First-principles data

Within rev-vdW-DF2//r²SCAN+rVV10, the reaction Rh(acac)3 → C15H20O6Rh* + H* (by C-H scission; Rh(acac)3 = tris(acetylacetonato)rhodium) at a full inhibitor layer of aniline (bound by aniline → C6H6N* + ½ H2; 1.9 per nm²) on clean Ru(0001) surface (1.57 nm² supercell) (remark: not checked against measurements) is found to have a ΔE_TS (vs. separated reactants) of -0.04 eV, an E_a from the adsorbed state of 0.78 eV, a shift of the transition-state energy by the inhibitor, inhibited less uninhibited surface, each at its best site of 2.60 eV and a ΔE, separated reactants → adsorbed products of -0.77 eV.

The reaction [C2H3O2]* + MoO2Cl2 → Cl* + [C2H3O2]MoO2Cl* at a full inhibitor layer of acetic acid (bound by AcOH → C2H3O2* + ½ H2; 7.2 per nm²) on clean Pt(111) surface (1.67 nm² supercell) was studied in optB88-vdW//r²SCAN+rVV10 (remark: not checked against measurements), where its ΔE_TS (vs. separated reactants) equals 1.01 eV and its E_a from the adsorbed state equals 1.65 eV.

The reaction AlH3(NMe3) → AlH3* + NMe3* (AlH3(NMe3) = trihydrido(trimethylamine)aluminium) at a full inhibitor layer of aniline (bound by aniline → C6H6N* + ½ H2; 5.4 per nm²) on clean Cu(111) surface (1.48 nm² supercell) was studied in optB88-vdW//r²SCAN+rVV10 (remark: not checked against measurements; a surface atom is drawn up, over an unknown barrier; an inhibitor lifts off the surface, over an unknown barrier; from a constrained structure, not a true saddle; includes a rearrangement of the surface; other bonds change too), where its ΔE_TS (vs. separated reactants) equals 1.59 eV, its E_a from the adsorbed state equals 2.03 eV and its shift of the transition-state energy by the inhibitor, inhibited less uninhibited surface, each at its best site equals 2.33 eV.

The reaction Hf(NMe2)4 → C8H23HfN4* + H* (by C-H scission, on the surface's metal atoms; Hf(NMe2)4 = tetrakis(dimethylamido)hafnium) at a full inhibitor layer of butanethiol (bound by BuSH → C4H9S* + ½ H2; 5.0 per nm²) on Mo(110)-(2×1)-O (0.5 ML, threefold hollow sites) (1.82 nm² supercell) was studied in rev-vdW-DF2//r²SCAN+rVV10 (remark: not checked against measurements; a higher saddle may lie on the way; an unconfirmed saddle; its electronic state is in doubt), where its ΔE_TS (vs. separated reactants) equals 3.31 eV, its E_a from the adsorbed state equals 3.91 eV and its shift of the transition-state energy by the inhibitor, inhibited less uninhibited surface, each at its best site equals 5.33 eV.

Within optB88-vdW//r²SCAN+rVV10, the reaction O-H* + MoCl5 → O-MoCl4* + HCl at a full inhibitor layer of bis(dimethylamino)dimethylsilane (bound by SiMe2(NMe2)2 + H* → SiC4H12N* + C2H7N; 2.0 per nm²) on β-Si3N4(0001) with 6.0 OH and 6.0 NH per nm² (1.50 nm² cell) (remark: not checked against measurements; the slab has a lower form) is found to have a ΔE_TS (vs. separated reactants) of 1.66 eV, an E_a from the adsorbed state of 2.44 eV, a shift of the transition-state energy by the inhibitor, inhibited less uninhibited surface, each at its best site of 1.68 eV and a reaction energy including product desorption, relative to the separated reactants of 1.14 eV.

Within rev-vdW-DF2//r²SCAN+rVV10, the reaction [C5H4N]H* + MoO2Cl2 → [C5H4N]MoO2Cl* + HCl at a full inhibitor layer of pyridine (bound by pyridine → C5H4N* + H*; 2.0 per nm²) on a-MoO3 with 4.1 OH/nm² (Mo native oxide model) (1.46 nm² supercell) (remark: not checked against measurements; from a constrained structure, not a true saddle; one patch of a glass that a learned potential made) is found to have a ΔE_TS (vs. separated reactants) of -0.37 eV.

The reaction [C6H5N]H* + HfCl4 → [C6H5N]HfCl3* + HCl at a full inhibitor layer of aniline (bound by aniline → C6H6N* + H*; 1.7 per nm²), less one molecule per cell, on bare amorphous HfO2 surface (1.19 nm² supercell) was studied in r²SCAN+rVV10 (remark: not checked against measurements; from a constrained structure, not a true saddle; one patch of a glass that a learned potential made; the reference layer relaxed to a lower form; the true top may be higher), where its ΔE_TS (vs. separated reactants) equals -1.22 eV and its E_a from the adsorbed state equals 1.87 eV.

The reaction Ta(NMe2)5 → Ta(NMe2)4* + NMe2* (Ta(NMe2)5 = pentakis(dimethylamido)tantalum) at a full inhibitor layer of butanethiol (bound by BuSH → C4H9S* + ½ H2; 6.1 per nm²), less one molecule per cell, on clean W(110) surface (1.48 nm² supercell) was studied in r²SCAN+rVV10 (remark: not checked against measurements; from a constrained structure, not a true saddle; the inhibitors move aside, over an unknown barrier; the reference layer relaxed to a lower form), where its ΔE_TS (vs. separated reactants) equals 6.94 eV, its E_a from the adsorbed state equals 7.61 eV and its shift of the transition-state energy by the inhibitor, inhibited less uninhibited surface, each at its best site equals 9.49 eV.

Within optB88-vdW//r²SCAN+rVV10, the reaction MoCl5 → MoCl4* + Cl* at a full inhibitor layer of phenol (bound by phenol → C6H5O* + ½ H2; 5.6 per nm²), less one molecule per cell, on TiN(100) (clean surface) (1.78 nm² supercell) (remark: not checked against measurements; the top may be a constrained point on the way into the layer) is found to have a ΔE_TS (vs. separated reactants) of 0.22 eV and a shift of the transition-state energy by the inhibitor, inhibited less uninhibited surface, each at its best site of 5.29 eV.

Within r²SCAN+rVV10, the reaction [C2H5O]* + MoCl5 → Cl* + [C2H5O]MoCl4* at a full inhibitor layer of ethanol (bound by EtOH → C2H5O* + ½ H2; 5.4 per nm²) on clean Co(0001) surface (1.47 nm² supercell) (remark: not checked against measurements; the top may be a constrained point on the way into the layer) is found to have a ΔE_TS (vs. separated reactants) of -1.51 eV.

The reaction Ru(tmm)(CO)3 → Ru(tmm)(CO)2* + CO (Ru(tmm)(CO)3 = tricarbonyl(trimethylenemethane)ruthenium) at a full inhibitor layer of (3-aminopropyl)triethoxysilane (bound by APTES + H* → SiC7H18NO2* + C2H6O; 0.7 per nm²) on methylated a-SiO2 slab modeling SiOCH, bearing 2.8 Si-CH3 groups and 1.4 OH groups per nm² (1.45 nm² supercell) was studied in HSE06-D3(BJ)//r²SCAN+rVV10 (remark: not checked against measurements; one patch of a glass that a learned potential made; the slab may have a lower form), where its ΔE_TS (vs. separated reactants) equals 1.22 eV, its E_a from the adsorbed state equals 1.95 eV, its shift of the transition-state energy by the inhibitor, inhibited less uninhibited surface, each at its best site equals 0.07 eV, its ΔE, separated reactants → adsorbed products equals 1.16 eV and its reaction energy including product desorption, relative to the separated reactants equals 1.36 eV.

Within optB88-vdW//r²SCAN+rVV10, the reaction [C5H7O2]* + Ru(tmm)(CO)3 → [C5H7O2]Ru(tmm)(CO)2* + CO (Ru(tmm)(CO)3 = tricarbonyl(trimethylenemethane)ruthenium) at a full inhibitor layer of acetylacetone (enol) (bound by Hacac + OH* → C5H7O2* + H2O; 2.5 per nm²) on disordered RuO2/Ru(0001) with 3.8 OH nm⁻², a stand-in for ruthenium's native oxide (1.57 nm² supercell) (remark: not checked against measurements; its electronic state is in doubt; one patch of a glass that a learned potential made) is found to have a ΔE_TS (vs. separated reactants) of 0.36 eV, an E_a from the adsorbed state of 1.53 eV, a ΔE, separated reactants → adsorbed products of -0.04 eV and a reaction energy including product desorption, relative to the separated reactants of 0.39 eV.

The reaction O-[C3H9Si]* + TiCl4 → O-TiCl3* + [C3H9Si]Cl at a full inhibitor layer of (dimethylamino)trimethylsilane (bound by SiMe3(NMe2) + H* → SiC3H9* + C2H7N; 3.4 per nm²) on non-crystalline TiO2 with 4.1 surface OH groups per square nanometer (1.46 nm² supercell) was studied in r²SCAN+rVV10 (remark: not checked against measurements; one patch of a glass that a learned potential made), where its ΔE_TS (vs. separated reactants) equals 0.32 eV, its E_a from the adsorbed state equals 1.46 eV, its ΔE, separated reactants → adsorbed products equals -0.89 eV and its reaction energy including product desorption, relative to the separated reactants equals -0.49 eV.

Within optB88-vdW//r²SCAN+rVV10, the reaction HfCl4 → HfCl3* + Cl* at a full inhibitor layer of 3-hexyne (bound by hexyne → C6H9* + ½ H2; 3.2 per nm²) on bare cubic TaN(100), distorted (1.54 nm² cell) (remark: not checked against measurements; from a constrained structure, not a true saddle; its electronic state is in doubt; the ideal slab's distortion is peculiar to this cell; the inhibitors move aside, over an unknown barrier) is found to have a ΔE_TS (vs. separated reactants) of 1.03 eV and an E_a from the adsorbed state of 1.63 eV.